| crystal | space group | system | theory | remark | result |
|---|---|---|---|---|---|
| amorphous mixed oxide of indium, gallium and zinc in the atomic proportions 3:1:1 | - | Ga atom (bonded to 4 O; 3.59 Å from the defect) at an O vacancy (charge 0; the missing O was bonded to 3 In; nearest metals In at 1.7 Å, In at 1.8 Å, In at 2.2 Å, In at 3.2 Å and Ga at 3.6 Å) | LAK on r²SCAN geometries | such values missed their lab check; a learned potential made the glass | quadrupole coupling C_Q of ⁷¹Ga -18.0 MHz |
| single I dopant replacing a host atom 1.8 Å under the Ir(100) surface | - | I relaxes off the site | r²SCAN+rVV10 on rescaled rev-vdW-DF2 geometries | the same calculation in rev-vdW-DF2 missed its lab check on pure metals; the real surface reconstructs, unlike this one; metastable, as the impurity lies over 1 eV lower away from the site | substitution energy (I taken from gaseous HI minus ½ H2, Ir returned to solid Ir) 3.83 eV; segregation energy (from the like site 3.8 Å deep, negative if this site is favored) -1.04 eV |
| gaseous SnHI | - | name: hydridoiodotin | B2GP-PLYP-D3(BJ)//ωB97X-D3(BJ) | not checked against measurements; probably a little low, as the bonds to iodine come out too short | vertical electron affinity 1.34 eV; anion vertical detachment energy 1.55 eV |
| wurtzite-structure AlN with 16.7% of its cation sites occupied by Y | - | (0001) film at 0% biaxial strain, one quasi-random Al40Y8N48 cell | r2SCAN | the same calculation in r2SCAN+rVV10 missed its lab check | electromechanical coupling kt² 9.3 % |
| beta-Ga2O3 | C2/m | interstitial H next to interstitial O, charge -1 | r2SCAN | - | Bader charge of O (one atom 0.5 Å from the defect's centre) -1.37 e; Bader charge of O (one atom 1.8 Å from the defect's centre) -1.31 e; Bader charge of Ga (mean over 2 atoms 2.2 Å from the defect's centre) 1.96 e; Bader charge of Ga (one atom 2.4 Å from the defect's centre) 1.99 e; Bader charge of O (mean over 4 atoms 2.5 Å from the defect's centre) -1.31 e; Bader charge of Ga (one atom 2.6 Å from the defect's centre) 1.90 e |
| SiFI2⁻ + H dissociation channel of electron attachment to an isolated SiHFI2 molecule | - | - | r²SCAN-D4//ωB97X-D3(BJ) | not checked against measurements | thermochemical threshold energy at 0 K 0.60 eV |
| [Ru(CN)(H2O)5]²⁺ dissolved in water | - | octahedral, doublet, ligand bound by 1 C; ligand, in any protonation state: cyanide | B3LYP-D4/C-PCM with no outer waters | - | O-H bond length of the most positive H 0.974 Å; zero-point energy 360.0 kJ/mol; coordination number of Ru 6 |
| α-quartz SiO2(10-10) with 7.6 vicinal silanols per nm² | - | C atom (in C3H9Si; bonded to 3 H and Si; one of 3 alike) of the adsorbed product of the step O-H* + SiMe3(NMe2) → O-SiMe3* + HNMe2, coverage 0.76 per nm² | HSE06 ΔSCF on r²SCAN+rVV10 geometries | its lab check passed, but had no case like this; the product may have lower forms | core-level C 1s binding energy (from the vacuum level of the adsorbate-free surface, calibrated to one measured line) 289.54 eV |